{"compound": "Y2PtTe", "space_group": "R3m, rhombohedral", "system": "(11-20) surface plane, 10.3 Å film", "method": "DFT-PBEsol", "surface formation energy [J/m^2]": 1.1}